Calculated properties

Formula & Symmetry & Case & Method & Remark & Result \\
\hline
Al$_{4}$NP$_{3}$ & Amm2, #38 & +1.5% biaxial strain in the (001) plane & r²SCAN & - & E(ε) − E(0) 3.522 meV/atom; mean in-plane stress σ$_{∥}$ (positive = tensile) 2.134 GPa \\
Cs$_{5}$AuO$_{2}$Se & P4/mmm, #123 & on the lattice of Cs5AuO2Te & HSE & - & lowest zone-center optical phonon frequency (negative if imaginary) 25.49 1/cm \\
GeSi5C2 & Pmm2 & +3.6% uniaxial strain along [100] & GGA-PBEsol & doubtful: it relaxed to a cell whose proportions differ from the given one's by over 8% & cell volume per atom 14.9 Å³ per atom \\
NiSbO2 & C2221 & +3% uniaxial strain along [100] & GGA-PBEsol & - & cell volume per atom 13.4 Å³ per atom \\
ordered Ta$_{0.25}$Nb$_{0.75}$ & P2/m, #10 & on the lattice of TaMo3 & SCAN & - & electronic DOS in a window of about ±0.2 eV centered on the Fermi energy 1.276 states/eV per atom \\
CoNiAl$_{5}$ & Cm, #8 & - & EAM (force field) & without LO-TO splitting & highest optical phonon frequency at Γ 310 1/cm \\
Fe3Zn & Pm-3m & - & HISS & - & lowest zone-center optical phonon frequency (negative if imaginary) 181.9 1/cm \\
Zn$_{3}$CdO$_{2}$S$_{2}$ & C2, #5 & - & GGA-PBEsol & - & polycrystalline longitudinal sound velocity 5.158 km/s; isotropic aggregate V$_{S}$ 2.390 km/s; θ$_{D}$^el 317.3 K \\